Relaxed structures from a DFT study of interstitial Zn at the As core of the perfect 60° dislocation in GaAs (F-43m)

They can include metastable forms and reference structures, such as a clean host or a free molecule. Learned potentials proposed many of the starting structures, and made any amorphous part.

The defect in the dipole's cell (As288Ga288Zn), relaxed in r2SCAN:
577
Lattice="18.9511 -19.7375 -0.8986 22.6495 19.7375 0.508 0 0 16.0337" pbc="T T T"
As 24.842 -0.438 -0.217
As 23.03 -3.715 0.028
Ga 18.356 -2.88 0.022
Ga 25.335 -2.876 0.027
Ga 23.192 -6.179 0.15
As 16.116 -3.754 0.109
As 11.158 -0.756 0.081
As 20.628 -16.865 0.192
Ga 23.008 -16.035 0.183
As 23.191 -13.567 0.226
Ga 25.56 -12.78 0.248
As 25.613 -10.286 0.233
Ga 20.936 -9.458 0.223
As 20.884 -6.997 0.171
As 27.963 -6.929 0.215
Ga 16.276 -6.197 0.231
As 30.34 -3.443 0.194
Ga 16.122 -16.037 0.256
As 16.279 -13.583 0.317
Ga 18.584 -12.744 0.256
As 18.63 -10.288 0.263
Ga 27.96 -9.451 0.279
Ga 30.303 -6.001 0.277
Ga 14.073 -9.48 0.382
As 14.015 -7.055 0.39
Ga 11.639 -3.158 0.391
As 11.787 -10.284 0.503
Ga 32.872 -2.743 0.491
Ga 9.459 -6.4 0.604
As 40.398 -0.44 0.649
As 7.144 -7.066 0.704
As 9.428 -4.015 0.708
As 33.499 -0.32 0.735
Ga 35.905 0.445 0.685
Ga 5.1 -2.869 0.829
As 36.46 2.868 0.829
As 5.419 -0.421 0.933
Ga 7.721 0.42 0.922
Ga 1.162 0.443 1.028
Ga 32.143 3.971 1.002
Ga 34.448 7.046 0.952
As 8.753 2.679 1.104
As 29.908 3.111 1.138
As 32.136 6.36 1.052
Ga 29.81 10.266 1.148
Ga 27.565 7.07 1.23
As 27.518 9.488 1.244
Zn 11.382 3.431 1.338
As 11.311 5.965 1.277
As 25.319 6.184 1.348
Ga 13.623 6.907 1.344
As 13.659 9.435 1.283
Ga 22.968 10.275 1.341
Ga 25.305 13.579 1.318
Ga 25.457 3.74 1.41
As 18.415 6.152 1.416
Ga 20.717 6.98 1.404
As 20.667 9.44 1.372
Ga 15.998 10.267 1.351
As 23.007 12.73 1.365
As 16.059 12.756 1.352
Ga 18.416 13.554 1.39
As 18.606 16.019 1.448
As 25.447 16.03 1.385
As 16.282 2.841 1.492
As 23.226 2.857 1.51
Ga 18.577 3.687 1.508
Ga 20.975 16.861 1.451
As 14.481 -0.515 1.681
Ga 16.725 0.4 1.706
Ga 23.645 0.42 1.744
As 21.394 -0.444 1.768
As 28.284 -0.361 1.776
As 19.536 -3.718 2.045
Ga 21.813 -2.885 2.002
As 26.614 -3.662 2.075
Ga 14.957 -2.922 2.092
Ga 28.956 -2.775 2.127
Ga 30.273 0.907 2.067
As 17.194 -16.885 2.248
Ga 19.53 -16.025 2.209
Ga 22.044 -12.741 2.231
As 22.099 -10.275 2.228
Ga 24.432 -9.463 2.226
As 17.431 -7.016 2.231
As 24.397 -6.985 2.169
Ga 19.71 -6.173 2.167
Ga 26.723 -6.144 2.194
As 19.712 -13.567 2.253
Ga 15.186 -12.73 2.335
As 29.118 -10.323 2.307
Ga 17.492 -9.462 2.273
As 31.477 -6.895 2.312
As 15.206 -10.295 2.367
Ga 12.869 -6.263 2.411
As 12.764 -3.839 2.411
Ga 10.655 -0.493 2.403
Ga 10.64 -9.514 2.53
Ga 33.851 -6.127 2.453
As 34.008 -3.64 2.502
As 10.61 -7.112 2.589
Ga 36.44 -2.864 2.561
Ga 6.026 -6.254 2.728
Ga 8.34 -3.173 2.736
As 36.956 -0.433 2.678
Ga 39.333 0.421 2.665
As 6.055 -3.835 2.812
Ga 32.572 0.732 2.783
As 8.37 -0.752 2.892
Ga 35.465 3.792 2.853
As 35.543 6.215 2.934
As 2.226 -0.419 3.031
As 33.176 3.087 2.974
Ga 4.598 0.436 3.066
As 5.172 2.857 3.092
Ga 7.626 3.591 3.088
Ga 31.001 7.119 3.079
As 30.967 9.521 3.133
Ga 28.768 3.908 3.159
As 7.766 6.091 3.154
As 28.724 6.315 3.218
Ga 10.151 6.884 3.226
As 24.103 9.445 3.339
Ga 12.488 10.309 3.263
Ga 26.38 10.286 3.265
As 26.386 12.714 3.308
As 12.767 2.673 3.358
As 26.608 2.913 3.421
As 14.898 6.126 3.364
As 21.89 6.157 3.413
Ga 17.216 6.973 3.405
Ga 24.165 7 3.357
As 17.185 9.448 3.363
Ga 19.51 10.266 3.377
As 19.565 12.73 3.391
Ga 21.891 13.562 3.383
As 22.076 16.02 3.446
Ga 24.406 16.885 3.422
As 19.792 2.858 3.538
Ga 15.03 3.642 3.47
Ga 22.059 3.704 3.499
Ga 20.205 0.414 3.733
Ga 27.057 0.498 3.727
As 17.951 -0.438 3.764
As 24.841 -0.435 3.793
Ga 13.504 0.309 3.755
As 23.03 -3.712 4.036
Ga 18.36 -2.875 4.031
Ga 25.334 -2.873 4.035
As 16.121 -3.752 4.112
As 20.63 -16.864 4.207
Ga 23.01 -16.031 4.202
As 23.191 -13.565 4.236
Ga 25.562 -12.782 4.248
As 25.613 -10.287 4.24
Ga 20.936 -9.456 4.229
As 20.883 -6.995 4.178
As 27.961 -6.926 4.225
Ga 16.28 -6.194 4.233
Ga 23.191 -6.177 4.158
As 30.338 -3.441 4.201
Ga 16.121 -16.035 4.265
As 16.279 -13.581 4.325
Ga 18.584 -12.742 4.265
As 18.63 -10.286 4.272
Ga 27.957 -9.446 4.287
Ga 30.302 -6 4.285
Ga 14.074 -9.479 4.384
As 14.021 -7.056 4.391
Ga 11.691 -2.959 4.447
As 11.788 -10.282 4.508
Ga 32.871 -2.742 4.5
Ga 9.478 -6.306 4.609
As 11.459 -0.543 4.594
As 7.169 -7.025 4.709
As 9.483 -3.903 4.701
As 40.401 -0.438 4.661
As 33.497 -0.32 4.743
Ga 35.904 0.446 4.693
As 36.46 2.869 4.837
Ga 5.15 -2.849 4.86
Ga 1.166 0.441 5.043
Ga 32.142 3.972 5.009
Ga 34.447 7.048 4.958
As 5.709 -0.437 5.057
Ga 8.19 0.36 5.051
As 8.855 2.757 5.102
As 29.906 3.114 5.145
As 32.136 6.361 5.059
Ga 27.572 7.084 5.241
Ga 29.824 10.299 5.159
Ga 11.446 3.444 5.279
As 11.331 5.994 5.263
Ga 13.666 6.916 5.341
As 13.662 9.439 5.29
As 27.531 9.506 5.253
Ga 25.322 13.588 5.335
Ga 25.461 3.747 5.42
As 18.426 6.167 5.423
As 25.326 6.193 5.357
Ga 20.727 6.992 5.413
As 20.674 9.451 5.382
Ga 16.003 10.268 5.359
Ga 22.976 10.284 5.353
As 23.02 12.739 5.378
As 16.061 12.757 5.362
Ga 18.418 13.555 5.4
As 25.486 16.04 5.409
As 16.324 2.844 5.51
As 23.23 2.862 5.52
Ga 18.605 3.707 5.524
As 18.608 16.02 5.459
Ga 20.979 16.862 5.463
As 14.719 -0.517 5.766
As 21.394 -0.439 5.788
As 28.282 -0.361 5.783
Ga 16.892 0.426 5.801
Ga 23.646 0.423 5.756
Ga 21.816 -2.881 6.014
As 19.54 -3.718 6.053
As 26.612 -3.661 6.084
Ga 14.996 -2.939 6.127
Ga 28.955 -2.775 6.135
Ga 30.27 0.909 6.071
Ga 19.529 -16.022 6.218
Ga 22.044 -12.737 6.239
As 22.098 -10.271 6.236
Ga 24.431 -9.463 6.234
As 17.43 -7.011 6.24
As 24.397 -6.985 6.177
Ga 19.711 -6.173 6.175
Ga 26.722 -6.142 6.204
As 17.193 -16.883 6.256
As 19.712 -13.564 6.262
Ga 15.185 -12.725 6.342
As 29.123 -10.331 6.309
Ga 17.49 -9.457 6.28
As 31.476 -6.896 6.32
As 15.204 -10.291 6.374
Ga 12.885 -6.264 6.415
As 12.791 -3.851 6.408
Ga 10.64 -9.499 6.528
Ga 33.85 -6.127 6.461
As 34.006 -3.64 6.51
As 10.614 -7.095 6.582
Ga 36.438 -2.864 6.569
Ga 6.072 -6.204 6.742
As 36.954 -0.432 6.686
Ga 39.333 0.422 6.673
As 6.154 -3.774 6.833
Ga 8.455 -3.086 6.772
Ga 32.567 0.734 6.788
Ga 35.463 3.795 6.859
As 35.543 6.218 6.94
As 2.249 -0.418 7.034
Ga 4.63 0.429 7.049
As 33.174 3.088 6.981
As 9.069 -0.728 7.071
As 5.205 2.854 7.092
Ga 7.667 3.603 7.113
Ga 31.003 7.123 7.086
As 30.97 9.526 7.14
Ga 28.769 3.91 7.168
As 7.769 6.098 7.161
As 28.726 6.317 7.227
Ga 10.152 6.874 7.245
As 24.119 9.46 7.348
Ga 12.491 10.308 7.272
Ga 26.398 10.31 7.274
As 26.425 12.745 7.319
As 12.709 2.708 7.356
As 26.61 2.915 7.43
As 14.895 6.119 7.374
As 21.898 6.167 7.423
Ga 17.219 6.966 7.414
Ga 24.173 7.012 7.366
As 17.183 9.443 7.373
Ga 19.51 10.263 7.387
As 19.566 12.729 7.401
Ga 21.893 13.563 7.393
Ga 24.416 16.888 7.429
Ga 13.22 0.253 7.507
Ga 15.033 3.635 7.457
Ga 22.07 3.713 7.513
As 22.083 16.021 7.455
As 19.806 2.861 7.553
Ga 27.059 0.499 7.737
As 18.017 -0.442 7.838
As 24.842 -0.433 7.805
Ga 20.252 0.423 7.786
As 23.032 -3.713 8.046
Ga 25.336 -2.871 8.046
As 16.141 -3.762 8.144
Ga 18.38 -2.886 8.051
As 20.641 -16.861 8.208
Ga 23.028 -16.03 8.199
As 23.194 -13.563 8.241
As 25.613 -10.287 8.248
Ga 20.934 -9.452 8.237
As 20.883 -6.992 8.187
As 27.962 -6.932 8.231
Ga 23.192 -6.177 8.166
As 30.336 -3.444 8.209
Ga 16.115 -16.031 8.269
As 16.277 -13.578 8.331
Ga 25.563 -12.78 8.261
Ga 18.582 -12.736 8.271
As 18.628 -10.281 8.279
Ga 27.96 -9.455 8.295
Ga 16.287 -6.2 8.253
Ga 30.301 -6.003 8.293
Ga 14.075 -9.479 8.395
As 14.024 -7.057 8.403
Ga 11.66 -3.025 8.42
As 11.168 -0.65 8.376
As 11.786 -10.276 8.51
Ga 32.866 -2.743 8.506
Ga 9.476 -6.363 8.622
As 7.163 -7.045 8.722
As 9.476 -3.98 8.733
As 40.407 -0.436 8.664
As 33.487 -0.319 8.748
Ga 35.891 0.449 8.695
As 36.455 2.87 8.842
Ga 5.167 -2.855 8.866
Ga 1.178 0.443 9.04
Ga 32.143 3.973 9.017
Ga 34.447 7.053 8.964
As 5.713 -0.44 9.05
Ga 8.149 0.343 9.056
As 8.833 2.747 9.14
As 32.136 6.362 9.066
As 29.909 3.112 9.154
Ga 27.57 7.08 9.25
Ga 29.818 10.285 9.168
Ga 11.381 3.445 9.305
As 11.325 5.994 9.28
As 13.66 9.436 9.299
As 27.527 9.499 9.263
Ga 25.328 13.59 9.34
Ga 25.464 3.747 9.431
As 18.417 6.151 9.433
As 25.324 6.191 9.366
Ga 13.663 6.912 9.354
Ga 20.721 6.983 9.422
As 20.673 9.444 9.39
Ga 16.002 10.266 9.368
Ga 22.976 10.282 9.36
As 23.025 12.738 9.385
As 16.059 12.755 9.37
Ga 18.417 13.554 9.407
As 25.498 16.042 9.414
As 16.282 2.833 9.51
As 23.235 2.86 9.532
Ga 18.582 3.686 9.526
As 18.608 16.019 9.465
Ga 20.979 16.863 9.467
As 14.475 -0.542 9.642
Ga 16.708 0.39 9.741
As 21.42 -0.443 9.821
As 28.285 -0.361 9.792
Ga 23.665 0.424 9.781
Ga 21.825 -2.888 10.029
As 19.549 -3.723 10.074
As 26.615 -3.662 10.091
Ga 14.95 -2.932 10.117
Ga 28.957 -2.775 10.144
Ga 30.273 0.909 10.085
Ga 19.524 -16.016 10.213
Ga 22.042 -12.731 10.243
As 22.098 -10.267 10.242
Ga 24.432 -9.461 10.243
As 24.398 -6.984 10.185
Ga 19.715 -6.177 10.19
Ga 26.724 -6.144 10.211
As 17.189 -16.882 10.257
As 19.71 -13.559 10.265
As 29.122 -10.334 10.321
Ga 17.492 -9.462 10.293
As 17.435 -7.017 10.257
As 31.474 -6.898 10.328
Ga 15.186 -12.729 10.351
As 15.206 -10.296 10.382
Ga 12.875 -6.27 10.421
As 12.761 -3.857 10.407
Ga 10.642 -9.52 10.542
Ga 33.848 -6.129 10.469
As 34.002 -3.642 10.516
As 10.615 -7.121 10.599
Ga 36.431 -2.865 10.572
As 36.94 -0.431 10.685
Ga 39.31 0.426 10.661
Ga 6.07 -6.208 10.75
As 6.152 -3.777 10.846
Ga 8.455 -3.094 10.78
Ga 32.571 0.734 10.801
Ga 35.464 3.795 10.867
As 35.543 6.218 10.946
As 2.251 -0.416 11.033
Ga 4.637 0.435 11.045
As 33.176 3.088 10.989
As 9.047 -0.729 11.096
As 5.199 2.861 11.102
Ga 7.657 3.611 11.145
Ga 31.002 7.117 11.094
As 30.968 9.518 11.149
Ga 28.771 3.907 11.177
As 7.765 6.103 11.176
As 28.725 6.313 11.236
Ga 10.15 6.87 11.27
Ga 12.489 10.305 11.284
Ga 26.394 10.305 11.282
As 26.422 12.741 11.328
As 12.685 2.704 11.355
As 26.613 2.912 11.44
As 14.887 6.116 11.387
As 21.891 6.158 11.431
Ga 17.213 6.96 11.423
Ga 24.168 7.007 11.374
As 17.18 9.438 11.381
As 24.114 9.456 11.356
Ga 19.507 10.26 11.394
As 19.565 12.726 11.407
Ga 21.893 13.561 11.397
Ga 24.415 16.889 11.429
Ga 13.162 0.247 11.516
Ga 15.01 3.631 11.467
Ga 22.059 3.703 11.517
As 22.082 16.02 11.458
As 19.788 2.855 11.555
As 17.921 -0.45 11.786
As 24.855 -0.437 11.821
Ga 20.182 0.41 11.764
Ga 27.068 0.497 11.751
Ga 18.353 -2.885 12.05
As 16.111 -3.753 12.138
As 23.037 -3.716 12.059
Ga 25.341 -2.876 12.057
As 20.621 -16.86 12.205
Ga 23 -16.015 12.196
As 23.188 -13.553 12.245
Ga 20.936 -9.458 12.249
As 20.887 -6.998 12.2
As 27.963 -6.929 12.239
Ga 23.195 -6.18 12.177
As 30.339 -3.443 12.218
Ga 16.12 -16.034 12.279
As 16.278 -13.58 12.342
Ga 25.56 -12.774 12.276
Ga 18.583 -12.742 12.282
As 18.63 -10.287 12.291
As 25.612 -10.282 12.257
Ga 27.96 -9.451 12.306
Ga 16.276 -6.195 12.258
Ga 30.302 -6.001 12.302
Ga 14.076 -9.489 12.402
As 14.021 -7.068 12.404
Ga 11.642 -3.027 12.423
As 11.13 -0.656 12.421
As 11.789 -10.289 12.523
Ga 32.87 -2.742 12.516
Ga 9.469 -6.378 12.63
As 7.156 -7.055 12.731
As 9.466 -3.994 12.742
As 40.368 -0.438 12.651
Ga 35.902 0.448 12.708
As 33.496 -0.319 12.76
Ga 5.143 -2.859 12.868
As 36.458 2.871 12.851
Ga 1.116 0.451 13.005
Ga 32.144 3.969 13.026
Ga 34.449 7.043 12.974
As 5.669 -0.442 13.061
Ga 8.105 0.346 13.058
As 32.137 6.357 13.075
As 8.818 2.74 13.163
As 29.91 3.108 13.163
Ga 29.814 10.275 13.174
Ga 11.39 3.423 13.333
As 11.32 5.982 13.304
Ga 27.567 7.074 13.257
As 13.657 9.432 13.31
As 27.522 9.493 13.27
Ga 25.32 13.583 13.346
Ga 25.458 3.741 13.436
As 18.411 6.147 13.443
As 25.32 6.186 13.373
Ga 13.655 6.907 13.371
Ga 20.715 6.978 13.43
As 20.668 9.44 13.398
Ga 15.999 10.262 13.377
Ga 22.97 10.277 13.367
As 23.018 12.734 13.392
As 16.056 12.752 13.377
Ga 18.412 13.551 13.412
As 25.48 16.035 13.418
As 16.276 2.83 13.514
As 23.226 2.857 13.536
Ga 18.574 3.682 13.531
As 18.598 16.017 13.468
Ga 20.966 16.859 13.465
As 14.447 -0.543 13.663
Ga 16.691 0.384 13.737
As 21.387 -0.446 13.801
As 28.291 -0.363 13.804
Ga 23.64 0.419 13.773
Ga 21.812 -2.887 14.03
As 19.535 -3.721 14.072
As 26.618 -3.664 14.102
Ga 14.95 -2.93 14.131
Ga 30.277 0.907 14.098
Ga 19.528 -16.026 14.227
As 24.399 -6.986 14.196
Ga 19.71 -6.176 14.195
Ga 26.726 -6.146 14.221
Ga 28.96 -2.777 14.154
As 17.193 -16.885 14.269
As 19.712 -13.568 14.277
Ga 22.043 -12.74 14.258
As 22.1 -10.274 14.254
As 29.12 -10.331 14.327
Ga 17.49 -9.461 14.3
Ga 24.433 -9.463 14.254
As 17.428 -7.014 14.26
As 31.476 -6.896 14.337
Ga 15.186 -12.728 14.362
As 15.204 -10.293 14.395
Ga 12.874 -6.298 14.425
As 12.765 -3.885 14.392
Ga 33.849 -6.127 14.477
As 34.007 -3.641 14.526
Ga 10.639 -9.531 14.55
As 10.609 -7.133 14.607
Ga 36.438 -2.864 14.583
As 36.954 -0.432 14.7
Ga 39.332 0.421 14.685
Ga 6.057 -6.224 14.756
As 6.12 -3.793 14.849
Ga 8.419 -3.126 14.773
Ga 32.576 0.734 14.811
Ga 35.467 3.793 14.878
As 2.14 -0.416 15.002
Ga 4.463 0.468 14.964
As 33.178 3.089 15
As 35.544 6.216 14.959
As 8.879 -0.735 15.132
As 5.156 2.862 15.087
Ga 31 7.11 15.102
Ga 7.62 3.606 15.16
Ga 28.768 3.902 15.184
As 7.762 6.101 15.182
As 28.722 6.309 15.243
As 30.965 9.511 15.156
Ga 10.154 6.871 15.301
Ga 12.487 10.307 15.294
Ga 26.389 10.299 15.29
As 26.41 12.733 15.335
As 12.681 2.742 15.412
As 26.608 2.91 15.446
As 14.881 6.117 15.402
As 21.889 6.157 15.439
Ga 17.206 6.959 15.434
Ga 24.166 7.003 15.381
As 17.177 9.437 15.39
As 24.11 9.451 15.364
Ga 19.503 10.257 15.402
As 19.557 12.723 15.414
Ga 21.882 13.557 15.403
Ga 24.382 16.88 15.426
Ga 15.002 3.632 15.469
Ga 22.055 3.702 15.524
As 22.058 16.014 15.46
Ga 13.303 0.377 15.593
As 19.786 2.856 15.562
As 17.928 -0.447 15.782
Ga 20.186 0.412 15.762
Ga 27.058 0.495 15.752
